First-principles data

[an optimally tuned hybrid (PBE-based)] GaGeTe (space group No. 166): tuned share of exact exchange at short range = 25.9 %, spread of the Wannier function that it's tuned on = 2.37 Å²
[an optimally tuned hybrid (PBE-based)] LaCuOSe (space group No. 129): tuned share of exact exchange at short range = 28.5 %, spread of the Wannier function that it's tuned on = 2.71 Å²
[an optimally tuned hybrid (PBE-based)] YInTe3 (space group No. 40): tuned share of exact exchange at short range = 36.7 %, spread of the Wannier function that it's tuned on = 3.16 Å²
[an optimally tuned hybrid (PBE-based)] 2H-CuGaO2 (space group No. 194): tuned share of exact exchange at short range = 27.2 %, spread of the Wannier function that it's tuned on = 0.73 Å²
[an optimally tuned hybrid (PBE-based)] YSbSe3 (space group P21/m): tuned share of exact exchange at short range = 32.2 %, spread of the Wannier function that it's tuned on = 2.51 Å²
[an optimally tuned hybrid (PBE-based)] Bi2Ti4O11 (space group C2/c): tuned share of exact exchange at short range = 20.3 %, spread of the Wannier function that it's tuned on = 1.18 Å²
[an optimally tuned hybrid (PBE-based)] Li2MgZnN2 (space group R3m): tuned share of exact exchange at short range = 24.1 %, spread of the Wannier function that it's tuned on = 1.61 Å²
[an optimally tuned hybrid (PBE-based)] SrHg2O2Cl2 (space group P21/c): tuned share of exact exchange at short range = 19.0 %, spread of the Wannier function that it's tuned on = 2.05 Å²
[an optimally tuned hybrid (PBE-based)] Rb2Sn2Te3 (space group C2/c): tuned share of exact exchange at short range = 28.1 %, spread of the Wannier function that it's tuned on = 3.61 Å²
[an optimally tuned hybrid (PBE-based)] orthorhombic BiTaO4: tuned share of exact exchange at short range = 23.7 %, spread of the Wannier function that it's tuned on = 1.15 Å²
[an optimally tuned hybrid (PBE-based)] Sr2OsH6 (space group Fm-3m): tuned share of exact exchange at short range = 19.5 %, spread of the Wannier function that it's tuned on = 2.39 Å²
[an optimally tuned hybrid (PBE-based)] SrCaLaBiO6 (space group No. 7): tuned share of exact exchange at short range = 21.9 %, spread of the Wannier function that it's tuned on = 1.70 Å²
[an optimally tuned hybrid (PBE-based)] orthorhombic BiSbSe3 (space group No. 62): tuned share of exact exchange at short range = 23.2 %, spread of the Wannier function that it's tuned on = 3.28 Å²
[an optimally tuned hybrid (PBE-based)] Cu2MgIn2S5 (space group No. 8): tuned share of exact exchange at short range = 24.8 %, spread of the Wannier function that it's tuned on = 3.66 Å²
[an optimally tuned hybrid (PBE-based)] PtSi64 (space group No. 166): tuned share of exact exchange at short range = 21.9 %, spread of the Wannier function that it's tuned on = 1.89 Å²
[an optimally tuned hybrid (PBE-based)] InGaSe3 (space group P61): tuned share of exact exchange at short range = 29.9 %, spread of the Wannier function that it's tuned on = 2.79 Å²